{"compound": "excess hydrogen atom in a-TaC", "system": "mean across supercells", "method": "r²SCAN on a learned potential's geometries", "remark": "a learned potential made the glass", "average site-to-site jump length along the minimum-barrier percolating pathway [Å]": 1.8}